Calculated properties

Crystal; Space group; Case; Method; Remark; Result
RuSi (ruthenium monosilicide); Pm-3m, no. 221; S bound to the Si vacancy, S with 8 Ru and 5 Si neighbors; r2SCAN meta-GGA; -; "lowest of the three local vibrational mode energies of S (host atoms fixed) 26 meV; energy quantum of the second-highest of the three localised sulfur vibrations with the host held fixed 29 meV; highest S vibrational frequency ħω in the rigid-lattice approximation 29 meV"
rutile TiO2 with 2 Ce for Ti in 8 formula units; -; one quasi-random cell, stress-free, space group P1, the ideal rutile cell's axes a ≤ b; r2SCAN+rVV10; "not checked against measurements; the rutile cell is partly reconstructed; the cell is polar, so this may be a frozen ferroelectric's response; undoped rutile TiO2 comes out much too soft; includes local shifts around the defects"; ionic contribution to the polarization based on formal charges 9.2 μC cm⁻²
Ru adatom on Ru(0001) at a B step with a triangular microfacet and Zn at every third edge site; -; -; transition-state theory on PBEsol; "the same calculation in r2SCAN+rVV10 missed its lab check on barriers; functionals disagree on its spin; the added element's arrangement is assumed"; "adatom jump rate per path on the terrace at 25 °C 0.033 s⁻¹; adatom jump rate per path on the terrace at 100 °C 22 s⁻¹; adatom jump rate per path on the terrace at 250 °C 35000 s⁻¹; adatom jump rate per path on the terrace at 400 °C 2.1e+06 s⁻¹"
gaseous GeCl2; -; name: germanium dichloride; PBE0-D3(BJ)//ωB97X-D3(BJ); not checked against measurements; "IE_ad 10.03 eV; vertical electron affinity (VEA) 1.22 eV; adiabatic electron affinity 1.48 eV; vertical detachment energy of the anion 1.68 eV"
amorphous phase of InGaZnO4 (270 K/ps quench); -; "O atom (bonded to 2 In and 1 Zn; 3.01 Å from the defect) at an O vacancy holding one H (charge -1; as H on metal; the missing O was bonded to 2 In and 1 Ga; nearest metals Ga at 1.6 Å, In at 2.1 Å, In at 2.7 Å, Ga at 3.5 Å and Ga at 3.6 Å)"; r2SCAN meta-GGA; "such values missed their lab check; a learned potential made the glass; it may ionize in a larger cell; metals trap two of the electrons, and in HSE06 such forms are almost never as stable as charge +1"; "C_Q(¹⁷O) 5.57 MHz; asymmetry parameter η of the electric field gradient tensor 0.53"
the reaction Ir(EtCp)(cod)(g) + 30 H2O(g) → Ir(s) + 15 CO2(g) + 81/2 H2(g); -; cod: 1,5-cyclooctadiene; ωB97M-V with measured sublimation enthalpies; this method missed its lab check; enthalpy of reaction at 298 K 13.40 eV
W(110) with a terrace F density of 8.0 per nm²; -; etch step *WO2F + *F → WO2F2(g) (the W is an adatom, and takes F from the terrace), 1.13 nm² slab cell; transition-state theory on RPBE//r2SCAN+rVV10; "not checked against measurements; the products lie above the transition state; the saddle may be that of another motion"; "log10 of the rate constant of crossing the barrier in s⁻¹ from the start of the path, 25 °C 10.2; log10 of the rate constant of crossing the barrier in s⁻¹ from the start of the path, 250 °C 11.4; log10 of the rate constant of crossing the barrier in s⁻¹ from the start of the path, 600 °C 12.0"
hydroxylated monoclinic ZrO2 (-111) facet with 4.5 μ-OH groups per nm²; -; "surface Zr atom (bonded to 6 O, and to F of the adsorbate; 1.7 Å below the adsorbate-free surface's top heavy atom; one of 3 alike) beside reacted NF3 (split into NO (with O from the slab, with no bond to the surface) and 3 × F (on Zr)), coverage 0.75 × 10¹⁴ cm⁻²"; r2SCAN ΔSCF on r2SCAN+rVV10 geometries; "its lab check passed, but had no case like this; other products may be lower; less sure for a transition metal in a compound"; "Zr 3d5/2 binding energy shift relative to the substrate peak 0.25 eV; initial-state contribution to the Zr 3d5/2 core-level shift relative to the substrate peak 0.01 eV; final-state term of ΔEB(Zr 3d5/2) relative to the substrate peak 0.24 eV"
AlN(10-10), with one OH on each top Al and one H on each top N; -; "N atom (in C6H18HfN3; bonded to 2 C and Hf; one of 3 alike) of the adsorbed product of the step O-H* + Hf(NMe2)4 → O-Hf(NMe2)3* + HNMe2, coverage 1.08 per nm²"; PBEsol ΔSCF on r2SCAN+rVV10 geometries; "its lab check passed, but had no case like this; the surface is metastable, as it has a lower form; the product may have lower forms"; "N 1s core-level binding energy (CLBE, from the surface's pre-adsorption vacuum level, aligned to one measured peak) 401.98 eV; N 1s binding energy shift relative to the substrate peak 0.11 eV"
Li2CdSn; Fm-3m; r2SCAN structure; r2SCAN + spin-orbit coupling; the lattice has imaginary phonons at 295 K in one or more functionals; ρ₀λ product (constant mean free path approximation) 13.4 ×10⁻¹⁶ Ω m²
YNiSi; Pnma, no. 62; r2SCAN-optimized geometry with lattice parameters b < a < c; LAK + Boltzmann transport with a constant mean free path; not checked against measurements; "relative resistivity change in a transverse magnetic field (orbital effect, averaged over three axes, B times mean free path of 100 T nm) 2.2 %; relative resistivity change in a transverse magnetic field (orbital effect, averaged over three axes, B times mean free path of 1000 T nm) 48 %; longitudinal Lorentz-force magnetoresistance Δρ/ρ0 (three-axis mean, B × mean free path = 100 T nm) 1.3 %; longitudinal Lorentz-force magnetoresistance Δρ/ρ0 (three-axis mean, B × mean free path = 1000 T nm) 23 %"
interstitially incorporated Zn in amorphous LaAlO3; -; +2 charge state, Fermi level at the middle of the gap, averaged over supercells using the most stable site in each; PBEsol on r2SCAN geometries; "not checked against measurements; a learned potential made the glass"; "E_sol (ref. bulk Zn) -0.08 eV; dissolution energy with respect to a free Zn atom -1.66 eV"
model SiOCH: methylated a-SiO2, 2.8 Si-CH3 nm⁻², 1.4 OH nm⁻²; -; "reaction O-[C3H9Si]* + Ru(EtCp)2 → O-Ru(EtCp)* + [C3H9Si]EtCp (Ru(EtCp)2 = bis(ethylcyclopentadienyl)ruthenium) at a full inhibitor layer of (diethylamino)trimethylsilane (bound by SiMe3(NEt2) + H* → SiC3H9* + C4H11N; 0.7 per nm²), in-plane cell area 1.45 nm²"; r2SCAN+rVV10; "not checked against measurements; from a constrained structure, not a true saddle; one patch of a glass that a learned potential made; the slab may have a lower form"; "energy of the transition state with respect to the separated reactants 3.63 eV; activation barrier relative to the adsorbed state 4.38 eV"
[CrF(OH)2(H2O)3] in aqueous solution; -; six-coordinate octahedral, total spin 3/2; B3LYP-D4/C-PCM with no outer waters; -; "length of the Cr–F bond 1.908 Å; shortest Cr–O(hydroxo) bond distance 1.898 Å; maximum Cr–OH bond distance 1.916 Å; shortest Cr–OH2 bond length 2.075 Å; longest Cr–OH2 bond length 2.130 Å"
Ge vacancy near the SiO2/strained Si0.75Ge0.25(001) interface (in-plane lattice parameter of Si); -; 6.3 Å into the Si0.75Ge0.25 from interface 1, at a site bonded to 1 Ge + 3 Si, Fermi level at the VBM of Si0.75Ge0.25, against Ge; HSE06 hybrid DFT; "one site in one model; a nearby site is lower; a lower state of another sort isn't counted; not checked against measurements"; formation energy, charge state +1 3.97 eV
gaseous SiF2Cl2; -; name: dichlorodifluorosilane; r2SCAN-D4//ωB97X-D3(BJ); this method's mean absolute error is over its lab check's limit; "vertical IE 12.02 eV; adiabatic electron affinity 0.64 eV"
interstitial H in amorphous Ga-Zn-O with an Ga/Zn atomic ratio of 1/1; -; realization no. 1 of the 162-atom cell; HISS; "a learned potential made the glass; not checked against measurements"; "(+1/-1) transition level below the conduction band minimum (most stable site for each charge state, hydride only for charge -1) 0.31 eV; +1/-1 transition level depth below the conduction band edge, from the global-minimum site of each charge state 0.31 eV"
CoSi2 (cobalt disilicide); Fm-3m, no. 225; unsupported (111) film with a thickness of 0.61 nm, made, 6 atomic layers, Si termination top and bottom, bulk-truncated d12(Si–Co) = 0.77 Å, ordered Cl adatoms (8.2 nm⁻²) on the top face only, 300 K, I ∥ [1-21]; r2SCAN meta-GGA; not checked against measurements; "G_ball/W 4.25 G₀/nm; ballistic Landauer conductance per cross-sectional area G/A 0.537 ×10¹⁵ S/m²; ballistic conductance per unit area normalised by its bulk value 0.661; CRTA conductivity divided by the bulk value at identical τ 0.668; G_bal/G_bal,clean along the same crystal direction 0.518"
clean ZrN(100) surface; -; "surface Zr atom (bonded to 6 N; 2.3 Å below the surface's top heavy atom; one of 13 alike)"; r2SCAN+rVV10; -; "minimum Zr–N bond length 2.29 Å; length of the longest zirconium–nitrogen bond 2.34 Å"
single Ir adatom on the Cu(111) surface; -; -; r2SCAN+rVV10; -; "shortest adatom–Cu bond length at the global-minimum site 2.33 Å; had at the global-minimum site (zero at the clean surface's outermost atom) 1.74 Å; Bader charge at the preferred adsorption site -0.43 e; Hirshfeld spin moment (absolute value) of the adsorbed atom at its global-minimum adsorption site 0.95 Bohr magnetons"
hydroxylated monoclinic HfO2(-111), with 2.3 terminal OH and 2.3 bridging OH per nm²; -; "C atom (bonded to N and 2 C; C-N 1.36 Å, C-C 1.40 to 1.41 Å) of intact adsorbed benzotriazole, coverage 0.76 per nm²"; r2SCAN ΔSCF on r2SCAN+rVV10 geometries; its lab check passed, but had no case like this; C 1s core-level binding energy (CLBE, from the surface's pre-adsorption vacuum level, aligned to one measured peak) 290.96 eV
3R-stacked bilayer MoSe2 (AbA BcB); -; in-plane lattice strained -2% along both axes, site letters run upward, cations lowercase and anions uppercase; optB86b-vdW; not checked against measurements; "ΔV (top vacuum − bottom vacuum) -44.3 mV; frequency of the shearing vibration between rigid layers 17.0 cm^-1; layer-breathing mode (LBM) frequency for rigid layers 28.7 cm^-1; VB splitting at K (top two bands) 48 meV; atom-averaged electrostatic potential of the upper layer minus that of the lower layer -41.4 mV"
gaseous RuHF3⁻; -; quartet, anion of: trifluorohydridoruthenium; r2SCAN-D4//ωB97X-D3(BJ); -; relative electronic energy of the doublet state (quartet = 0) 0.65 eV
O2 on clean Ti(0001); -; coverage 0.84 per nm², reacted: split into 2 × O (on Ti), 1 O-O bond opened; r2SCAN+rVV10; "the slab's magnetism is unchecked; the slab's magnetism is probably much exaggerated"; ΔEc,nl on adsorption (nonlocal dispersion term) -0.16 eV